First-principles data

PET-OMat-S (machine-learned potential) gives RuNiAl [No. 156] a G$_{VRH}$ of 78.01 GPa, an E$_{VRH}$ of 203.5 GPa, an elastic constant C$_{11}$ of 272.8 GPa, an elastic constant C$_{12}$ of 130.1 GPa, an elastic constant C$_{13}$ of 102.7 GPa and an elastic constant C$_{33}$ of 345.7 GPa.
MACE-MPA-0 (machine-learned potential) gives Co$_2$PtNi$_8$ [No. 12] a G$_{VRH}$ of 100.5 GPa, an E$_{VRH}$ of 261.4 GPa, a Poisson's ratio (Voigt–Reuss–Hill average) of 0.301, a longitudinal wave speed c$_L$ in a polycrystal of 5.841 km/s, a polycrystalline shear wave velocity of 3.118 km/s and a Debye characteristic temperature from elastic data of 460.4 K.
MACE-MPA-0 (machine-learned potential) predicts that MgCo$_2$Cd [No. 123] (remark: not the ground state) has a G$_{VRH}$ of 42.31 GPa, an E$_{VRH}$ of 110.9 GPa, an elastic constant C$_{11}$ of 123.7 GPa, an elastic constant C$_{12}$ of 86.74 GPa, an elastic constant C$_{13}$ of 82.88 GPa and an elastic constant C$_{33}$ of 127.0 GPa.
PET-MAD-S 1.6+D3(BJ) (machine-learned potential) predicts that Sc$_2$In$_2$Sb$_3$F$_3$ [No. 5] has a G$_{VRH}$ of 9.80 GPa, an E$_{VRH}$ of 27.22 GPa, a Poisson's ratio (Voigt–Reuss–Hill average) of 0.388, a longitudinal wave speed c$_L$ in a polycrystal of 3.295 km/s, a polycrystalline shear wave velocity of 1.407 km/s and a Debye characteristic temperature from elastic data of 162.2 K.
MACE-MPA-0 (machine-learned potential) gives LuBiSi2O7 [C2] a G$_{VRH}$ of 53.01 GPa, an E$_{VRH}$ of 139.4 GPa, a Poisson's ratio (Voigt–Reuss–Hill average) of 0.315, a longitudinal wave speed c$_L$ in a polycrystal of 5.619 km/s, a polycrystalline shear wave velocity of 2.921 km/s and a Debye characteristic temperature from elastic data of 409.6 K.
PET-OMat-S (machine-learned potential) gives ZrTiNi$_2$Au$_2$Al$_2$ [No. 156] a G$_{VRH}$ of 53.45 GPa, an E$_{VRH}$ of 142.0 GPa, an elastic constant C$_{11}$ of 221.9 GPa, an elastic constant C$_{12}$ of 108.8 GPa, an elastic constant C$_{13}$ of 91.90 GPa and an elastic constant C$_{33}$ of 216.3 GPa.
PBEsol gives MgCdZnHgSe4 [Pmm2] a G$_{VRH}$ of 17.00 GPa, an E$_{VRH}$ of 46.14 GPa, a Poisson's ratio (Voigt–Reuss–Hill average) of 0.357, a longitudinal wave speed c$_L$ in a polycrystal of 3.669 km/s and a polycrystalline shear wave velocity of 1.732 km/s.
PET-OMat-S (machine-learned potential) predicts that CsNa2Sb [R-3m] has a G$_{VRH}$ of 7.24 GPa, an E$_{VRH}$ of 17.40 GPa, an elastic constant C$_{11}$ of 36.07 GPa, an elastic constant C$_{12}$ of 9.16 GPa, an elastic constant C$_{13}$ of 0.81 GPa and an elastic constant C$_{33}$ of 10.97 GPa.
SevenNet-l3i5 (machine-learned potential) gives Ba$_2$FeNi$_3$P$_8$ [No. 115] a G$_{VRH}$ of 36.75 GPa, an E$_{VRH}$ of 97.41 GPa, an elastic constant C$_{11}$ of 151.8 GPa, an elastic constant C$_{12}$ of 69.61 GPa, an elastic constant C$_{13}$ of 62.77 GPa and an elastic constant C$_{33}$ of 143.6 GPa.
PET-OMAD-S (machine-learned potential) predicts that Li$_2$Nb$_2$Se$_3$S [No. 156] has a G$_{VRH}$ of 44.37 GPa, an E$_{VRH}$ of 110.0 GPa, an elastic constant C$_{11}$ of 151.3 GPa, an elastic constant C$_{12}$ of 51.90 GPa, an elastic constant C$_{13}$ of 35.45 GPa and an elastic constant C$_{33}$ of 101.8 GPa.
MACE-MPA-0 (machine-learned potential) predicts that Ti$_3$Si [No. 225] has a G$_{VRH}$ of 49.78 GPa, an E$_{VRH}$ of 136.2 GPa, an elastic constant C$_{11}$ of 194.2 GPa, an elastic constant C$_{12}$ of 160.3 GPa, an elastic constant C$_{44}$ of 98.54 GPa and a Poisson's ratio (Voigt–Reuss–Hill average) of 0.368.
SevenNet-0 (machine-learned potential) gives CaBeAsH [No. 156] a G$_{VRH}$ of 34.37 GPa, an E$_{VRH}$ of 88.06 GPa, an elastic constant C$_{11}$ of 132.7 GPa, an elastic constant C$_{12}$ of 54.30 GPa, an elastic constant C$_{13}$ of 39.62 GPa and an elastic constant C$_{33}$ of 87.86 GPa.
r²SCAN predicts that WAu7 [Fm-3m] has a G$_{VRH}$ of 18.66 GPa, an E$_{VRH}$ of 54.04 GPa, an elastic constant C$_{11}$ of 190.7 GPa, an elastic constant C$_{12}$ of 166.0 GPa, an elastic constant C$_{44}$ of 24.65 GPa and a Poisson's ratio (Voigt–Reuss–Hill average) of 0.448.
r²SCAN gives In$_6$Al$_2$O [No. 225] (fixed Sc$_6$Al$_2$O cell) a G$_{VRH}$ of 17.62 GPa, an E$_{VRH}$ of 50.03 GPa, an elastic constant C$_{11}$ of 121.8 GPa, an elastic constant C$_{12}$ of 94.26 GPa, an elastic constant C$_{44}$ of 20.80 GPa and a Poisson's ratio (Voigt–Reuss–Hill average) of 0.419.
rVV10 predicts that C6F6 [P21/c] has a G$_{VRH}$ of 4.71 GPa, an E$_{VRH}$ of 12.49 GPa and a Poisson's ratio (Voigt–Reuss–Hill average) of 0.325.
Stillinger-Weber (force field) predicts that Hg$_5$ZnS$_4$Te$_2$ [No. 156] has a G$_{VRH}$ of 18.97 GPa, an E$_{VRH}$ of 51.86 GPa, an elastic constant C$_{11}$ of 89.31 GPa, an elastic constant C$_{12}$ of 52.60 GPa, an elastic constant C$_{13}$ of 50.61 GPa and an elastic constant C$_{33}$ of 98.88 GPa.
PBEsol predicts that Rb2NaNF6 [Fm-3m] has a G$_{VRH}$ of 29.78 GPa, an E$_{VRH}$ of 75.20 GPa, an elastic constant C$_{44}$ of 28.49 GPa, a polycrystalline shear wave velocity of 2.754 km/s and a Debye characteristic temperature from elastic data of 381.8 K.
rigid-ion Morse (force field) gives Ba$_6$ZrO$_8$ [No. 225] a G$_{VRH}$ of 31.79 GPa, an E$_{VRH}$ of 80.55 GPa, an elastic constant C$_{11}$ of 116.9 GPa, an elastic constant C$_{12}$ of 27.97 GPa, an elastic constant C$_{44}$ of 25.33 GPa and a Poisson's ratio (Voigt–Reuss–Hill average) of 0.267.
HSE06 gives MgIn$_2$ [No. 139] (remark: doubtful: the k-mesh, or the interpolation on it, may be too coarse) a G$_{VRH}$ of 8.27 GPa, an E$_{VRH}$ of 23.24 GPa, an elastic constant C$_{11}$ of 72.59 GPa, an elastic constant C$_{12}$ of 19.05 GPa, an elastic constant C$_{13}$ of 29.18 GPa and an elastic constant C$_{33}$ of 64.51 GPa.
r²SCAN predicts that Mg$_6$PbO$_8$ [No. 225] has a G$_{VRH}$ of 92.06 GPa, an E$_{VRH}$ of 224.8 GPa, an elastic constant C$_{11}$ of 220.0 GPa, an elastic constant C$_{12}$ of 91.43 GPa and an elastic constant C$_{44}$ of 117.1 GPa.
MACE-MPA-0 (machine-learned potential) predicts that AgCuIn$_2$S$_4$ [No. 40] has a G$_{VRH}$ of 17.54 GPa, an E$_{VRH}$ of 47.33 GPa, a highest Γ-point phonon frequency of the simulation cell of 321.4 1/cm, an energy difference ΔE with respect to the I$\bar{4}$2m ordered configuration of 28.00 meV per atom, a Poisson's ratio (Voigt–Reuss–Hill average) of 0.349 and a longitudinal wave speed c$_L$ in a polycrystal of 4.024 km/s.
SevenNet-0 (machine-learned potential) predicts that Pd$_2$SSe [No. 115] has a G$_{VRH}$ of 11.67 GPa, an E$_{VRH}$ of 33.47 GPa, an elastic constant C$_{11}$ of 99.22 GPa, an elastic constant C$_{12}$ of 58.24 GPa, an elastic constant C$_{13}$ of 94.38 GPa and an elastic constant C$_{33}$ of 170.5 GPa.
SevenNet-l3i5 (machine-learned potential) predicts that La$_4$PdAg$_3$ [No. 25] has a G$_{VRH}$ of 9.06 GPa, an E$_{VRH}$ of 25.62 GPa, a Poisson's ratio (Voigt–Reuss–Hill average) of 0.414, a longitudinal wave speed c$_L$ in a polycrystal of 2.920 km/s, a polycrystalline shear wave velocity of 1.118 km/s and a Debye characteristic temperature from elastic data of 124.0 K.
PET-OMat-S (machine-learned potential) gives SrCo$_2$Ga$_2$ [No. 70] a G$_{VRH}$ of 26.58 GPa, an E$_{VRH}$ of 71.02 GPa, a Poisson's ratio (Voigt–Reuss–Hill average) of 0.336, a longitudinal wave speed c$_L$ in a polycrystal of 4.199 km/s, a polycrystalline shear wave velocity of 2.087 km/s and a Debye characteristic temperature from elastic data of 262.4 K.
PET-MAD-S 1.6 (machine-learned potential) gives In$_5$Ga$_3$N$_4$As$_4$ [No. 160] a G$_{VRH}$ of 35.72 GPa, an E$_{VRH}$ of 94.21 GPa, an elastic constant C$_{11}$ of 131.8 GPa, an elastic constant C$_{12}$ of 62.76 GPa, an elastic constant C$_{13}$ of 53.92 GPa and an elastic constant C$_{33}$ of 179.8 GPa.
MACE-MPA-0 (machine-learned potential) predicts that MgLuCu$_2$ [No. 63] has a G$_{VRH}$ of 24.54 GPa, an E$_{VRH}$ of 64.98 GPa, an energy relative to the Fm$\bar{3}$m phase of 56.95 meV per atom, a Poisson's ratio (Voigt–Reuss–Hill average) of 0.324, a longitudinal wave speed c$_L$ in a polycrystal of 3.630 km/s and a polycrystalline shear wave velocity of 1.852 km/s.
PET-OMAD-S (machine-learned potential) gives Na$_4$Al$_4$As$_3$P [No. 1] a G$_{VRH}$ of 17.15 GPa, an E$_{VRH}$ of 44.44 GPa, a Poisson's ratio (Voigt–Reuss–Hill average) of 0.296, a longitudinal wave speed c$_L$ in a polycrystal of 4.612 km/s, a polycrystalline shear wave velocity of 2.484 km/s and a Debye characteristic temperature from elastic data of 291.7 K.
EAM (force field) gives Mo$_3$Cu [No. 223] a G$_{VRH}$ of 95.81 GPa, an E$_{VRH}$ of 247.5 GPa, an elastic constant C$_{11}$ of 381.4 GPa, an elastic constant C$_{12}$ of 106.3 GPa, an elastic constant C$_{44}$ of 74.96 GPa and a Poisson's ratio (Voigt–Reuss–Hill average) of 0.292.
optB88-vdW predicts that wurtzite mercury telluride (fixed CdTe cell) has a G$_{VRH}$ of 9.52 GPa, an E$_{VRH}$ of 26.47 GPa, an elastic constant C$_{11}$ of 53.08 GPa, an elastic constant C$_{12}$ of 37.35 GPa, an elastic constant C$_{13}$ of 28.94 GPa and an elastic constant C$_{33}$ of 65.90 GPa. Measurements on unstrained HgTe (F-43m) find a shear modulus of 14.6 GPa (290 K, Hill average from single-crystal stiffnesses) and a Young's modulus of 39.4 GPa (290 K, Hill average from single-crystal stiffnesses).
MACE-MPA-0 (machine-learned potential) gives Ca2AgPt3 [R-3m] a G$_{VRH}$ of 42.96 GPa, an E$_{VRH}$ of 112.5 GPa, an elastic constant C$_{11}$ of 174.6 GPa, an elastic constant C$_{12}$ of 71.51 GPa, an elastic constant C$_{13}$ of 61.16 GPa and an elastic constant C$_{33}$ of 154.5 GPa.
MACE-MPA-0 (machine-learned potential) predicts that CdZn$_7$Se$_8$ [No. 156] has a G$_{VRH}$ of 23.41 GPa, an E$_{VRH}$ of 61.58 GPa, an elastic constant C$_{11}$ of 88.39 GPa, an elastic constant C$_{12}$ of 43.44 GPa, an elastic constant C$_{13}$ of 32.31 GPa and an elastic constant C$_{33}$ of 107.4 GPa.
PBEsol predicts that Ta$_3$Ni [No. 223] (fixed Ta$_3$Ru cell) has a G$_{VRH}$ of 91.12 GPa, an E$_{VRH}$ of 234.7 GPa, an elastic constant C$_{11}$ of 377.2 GPa, an elastic constant C$_{12}$ of 87.50 GPa, an elastic constant C$_{44}$ of 66.20 GPa and a highest spin magnetic moment among all atomic sites of 0.000 μ_B.